{"formula": "NiNb₂O₆ (nickel niobate)", "sg": "P2₁/c", "xc": "derived from displacements and Berry phases for the dielectric response (r2SCAN+U)", "lowest polar phonon frequency [cm⁻¹]": 146}